Simulation summary

Formula, Symmetry, Case, Functional, Remark, Result
trigonal SiO2 (silica), P3121, "α-quartz structure, in tension along [2-1-13], other stresses relaxed", r2SCAN meta-GGA, "the indices depend on the axes' setting, which may be turned 180° about c from the usual one", "σ_true (tension, ε = 17.5%) 26.9 GPa; σ_true (tension, ε = 20%) 31.9 GPa; σ_true (tension, ε = 22.5%) 36.7 GPa; σ_true (tension, ε = 25%) 41.2 GPa; σ_true (tension, ε = 27.5%) 45.4 GPa; σ_true (tension, ε = 30%) 49.0 GPa"
pristine Mo(110), -, "ordered monolayer of the carboxylic acid C12H24O3 (R-COOH → RCOO* + ½ H2, R = 11-hydroxyundecyl)", BEEF-vdW on rev-vdW-DF2 geometries, "not checked against measurements; a small difference, which magnifies errors; at one density or more, a carboxylate has bent over, and binds through its carbon too", "reaction energy ΔE_r per molecule inserted into the monolayer (from 3.58 to 4.09 molecules/nm², negative if downhill) -1.3 eV; reaction energy ΔE_r per molecule inserted into the monolayer (from 4.09 to 4.77 molecules/nm², negative if downhill) -2.2 eV"
In-Ga-O in the amorphous phase (In:Ga at. ratio 3:1), -, "Ga atom (bonded to 5 O; to 4 O without the defect; 3.73 Å from the defect) at an O vacancy (charge 0; the missing O was bonded to 3 In and 1 Ga; nearest metals Ga at 1.5 Å, In at 1.8 Å, In at 2.4 Å, In at 3.3 Å and Ga at 3.3 Å)", r2SCAN meta-GGA, not checked against measurements; a learned potential made the glass; with the core hole its sign may differ, "initial-state Ga 1s core-level binding energy shift relative to the Ga average in the defect-free film 0.35 eV; Ga 1s BE shift (initial state only, same atom, defective minus pristine) 0.29 eV"
cleavage of the Ge–Si bond by aqueous OH⁻ in the Ge(OH)2F-SiH3 cluster model of SiGe, -, "3 further explicit waters, etchant at 1 mol/L, associative path", LC-ωPBE-D3(BJ)/SMD//B3LYP-D4, this method missed its lab check; the change with temperature is unreliable; ωB97M-V's barriers for Ge and SiGe are far above those from measured etch rates, log10 of the reaction rate per bond in 1/s from the Eyring equation at 80 °C with 1 M etchant -5.3
bare RuAl(110), -, "I atom (bonded to Si; one of 2 alike) of intact adsorbed SiI4, coverage 1.00 per nm²", r²SCAN on r²SCAN+rVV10 geometries, "at best metastable, as a reacted form is lower; a charge-transfer final state, so the main line may lie higher", "Bader charge on I in the core-hole state, including the charge of the hole 0.03 e; screening electrons gained by the adsorbate with the core hole (Bader count, which overstates charge transfer) 0.68"
GeI4 as a crystalline solid, -, "molecular crystal, space group Pa-3, 8 formula units per primitive cell, hypothetical packing copied from the Si analogue", rev-vdW-DF2, "this method missed its lab check on differences between like compounds; probably too high, as the crystal has no thermal expansion or disorder; the crystal's vibrations may need more k-points", entropy of sublimation at 298 K and 1 bar 160 J/(mol K)
hydrolysis of the Ge-H bond of GeH(SiH3)(OH)-H (SiGe cluster model) in water, -, "3 further explicit waters, in pure water, direct path with no adduct", PBE0-D3(BJ)/SMD//B3LYP-D4, this method missed its lab check, ΔG(separated reactants → reactant complex) at 25 °C 12.2 kJ/mol; Gibbs energy of the activated complex minus that of the isolated reactants at 25 °C (Ge–O formation and Ge–H rupture with 3-fold hydrogen transfer) 148.3 kJ/mol; ΔG of the product complex vs. separated reactants (25 °C) 0.8 kJ/mol
amorphous InGaZnO4 of low density (5.24 g/cm³), -, "In atom (with a share of the trapped electrons; neighbours O at 2.19, 2.22, 2.25 and 2.42 Å; nearest metal In at 2.93 Å; 1.65 Å from the defect) at an O vacancy (charge 0; the missing O was bonded to 2 In and 1 Zn; nearest metals In at 1.6 Å, In at 1.7 Å, Zn at 2.2 Å, Ga at 3.2 Å and Zn at 3.3 Å)", LAK ΔSCF on r²SCAN geometries, not checked against measurements; a learned potential made the glass, In 3d core-level binding energy shift relative to the In average in the defect-free film 0.13 eV
SiMe3(NMe2) adsorbed on bare monoclinic HfO2(001), -, "coverage 0.95 per nm², intact", r²SCAN+rVV10, "the surface is metastable, as it has a lower form; a bond of the surface opens", "energy cost of deforming the surface to its adsorbed geometry 0.58 eV; E_def(adsorbate) 0.45 eV; adsorbate-slab interaction energy, excluding deformation energies -2.59 eV; change in nonlocal dispersion energy on adsorption -0.58 eV"
aqueous oxidation of the Si-Si bond of SiH3-SiH3 (a cluster model of silicon) by H2O2, -, "3 further explicit waters, etchant at 1 mol/L, multistep oxidation", ωB97M-V/C-PCM//B3LYP-D4, this method missed its lab check; the change with temperature is unreliable, log10 of the reaction rate per bond in 1/s from the Eyring equation at 80 °C with 1 M etchant -10.0
TiSi2, Fddd, "O trapped at a vacancy of Si, O next to 1 Si and 2 Ti", PBEsol on rescaled r²SCAN geometries, not checked against measurements, "vacancy trapping energy of interstitial oxygen neglecting zero-point energy (positive when trapping is favorable) 2.03 eV; trapping energy of interstitial oxygen at the vacancy (positive if trapping is favourable, including r2SCAN zero-point energy) 2.03 eV"
bare Ru(10-10) surface, -, "reaction HfCl4 → HfCl3* + Cl*, 0.92 nm² cell", r²SCAN+rVV10, r2SCAN+rVV10's magnetism here may be an artefact, d_TS(Hf–Cl) of the bond cleaved in the reaction 3.27 Å; lower bound on the magnitude of the imaginary vibrational frequency at the transition state 69 cm-1; ΔZPE‡ relative to the separated reactants 0.01 eV
polar orthorhombic (Pca21) Hf0.5Zr0.5O2 with Ba on 3.12% of the cation sites and compensating vacancies on 1.56% of the O sites, -, "(111) film at +1% biaxial strain, one quasi-random Zr16Hf15BaO63 cell, single domain, axis 1 the long one and 3 along the polarization as counted from fluorite", r2SCAN meta-GGA, not checked against measurements, elastic stiffness C44 84 GPa; elastic stiffness C55 73 GPa; elastic stiffness C66 107 GPa
2D MoS2 (one monolayer thick) after swapping 1.4 S atoms per square nanometre for Cl, -, 1.40 nm² cell, r²SCAN+rVV10, -, "mean Bader charge before modification of surface Mo bonded to 1 Cl of the added atoms 1.33 e; mean atoms-in-molecules (AIM) Bader charge after the modification for surface Mo having 1 added Cl in its coordination shell 1.30 e; mean d(Mo–S) of intact back bonds, pre-modification, surface Mo receiving 1 added Cl 2.403 Å; mean Mo–S back-bond length after modification, intact back bonds of surface Mo bonded to 1 added Cl 2.402 Å"
"freestanding (0001)-oriented film of wurtzite AlN (P63mc, 3 cation layers thick)", -, "2×2 cell, with 1 × (N³⁻ added on the positive face and N³⁻ taken off on the negative face) per 33 Å² cell", r²SCAN+rVV10, not checked against measurements, "out-of-plane distance between metal-ion layers 1 and 2, numbered from the positively poled face 2.473 Å; out-of-plane distance between metal-ion layers 2 and 3, numbered from the positively poled face 2.450 Å"
alpha-aluminum oxide, R-3c, "Fe atom occupying an Al lattice site, charge +2, 3 unpaired electrons, no free-carrier scattering, 1e20 defects/cm³, averaged over directions", r²SCAN + T-matrix and Boltzmann transport, this method missed its lab check on dopants that give free carriers; the defect's scattering is probably a little low; leaves out scattering by the defect's spin or reorientation, LTC at 300 K with the defect modelled solely by changes in interatomic force constants 35.6 W/(m·K)